{"compound": "a-InGaZnO₄ at a low density of 4.75 g/cm³", "system": "Zn atom (bonded to 4 O at 1.94 to 2.12 Å), quenched structure 5, no defects", "method": "r²SCAN with semicore states", "remark": "such values missed their lab check; a learned potential made the glass", "quadrupole coupling C_Q of ⁶⁷Zn [MHz]": 25.1}